Computed values

Crystal  Symmetry  System  Functional  Remark  Result
NiS4W  #72  -  r²SCAN  -  electronic permittivity by r2SCAN 5.91
Co3NiS4  #164  -  r2SCAN+rVV10  -  volume 14.0 Å³ per atom
Cu2O5Ru  #15  -  r²SCAN  -  largest atomic moment 0.92 μB; magnetisation 0.00 T; size of the spin polarisation at Fermi level 0.00 %; lead of parallel spins over the best other order -72 meV per magnetic atom
Rh6SbTa  #51  -  r²SCAN  -  density 12.92 g/cm³; energy above competing phases -4 meV/atom; cohesive energy 5.86 eV/atom; states at Fermi level 0.54 per eV per atom
Zr2As2Te  P-3m1  -  r2SCAN+rVV10  -  density 6.55 g/cm³; energy above competing phases 32 meV/atom; cohesive energy 5.25 eV/atom; states at Fermi level 0.31 per eV per atom
AlCo3Hf2  #164  double counting: fixed, kelvin: 600  r2SCAN+DMFT at 600 K with a fixed double counting  -  magnetic ions' share of the states at the poorer edge of the gap by DMFT, taken as 0 if there is no gap or a wide band sets it 0.00 %
CrRu3Al2  P-3m1  -  r²SCAN  the magnetic order is undecided  net moment 0.00 μB per atom
Nb2O7V  #4  -  r2SCAN+U+rVV10  -  density 5.00 g/cm³; energy above competing phases 20 meV/atom
Ni2V2O7  Fdd2  -  HSE  -  mean altermagnetic splitting in HSE06 0.048 eV
C4SbZr5  #166  -  r²SCAN  -  energy of formation -0.94 eV per atom
dinickel phosphide  #189  (10-11) surface plane, non-spin-polarized  r²SCAN  -  work function 4.76 eV
Bi3Cu  #2  -  r2SCAN+rVV10  -  energy of formation 0.05 eV per atom
B3Be3MgO18P3Ti  #188  -  HSE  -  energy of formation -2.62 eV per atom
B2 AlSc  -  -  r²SCAN  -  energy of formation -0.47 eV per atom
Sn2PO4  C2  -  r2SCAN+rVV10  -  mean voltage with Li down to 1.5 V 2.59 V; capacity for Li down to 1.5 V 242 mAh/g; change of volume with Li down to 1.5 V 21 %; share of the capacity that fully reducing Sn could supply 100 %
Li6LaAs3  P31m  (2-1-11) surface  r²SCAN  -  surface energy 0.54 J/m²